Mo at the Σ7 (21-30)[0001] symmetric tilt grain boundary in hcp Ru, boundary loaded with 1.64 solute atoms per nm² by DFT (PBEsol) (remark: the same calculation in r2SCAN missed its lab check) -> most negative segregation energy among the sites, from the most stable site in bulk Ru (negative = attractive) -0.47 eV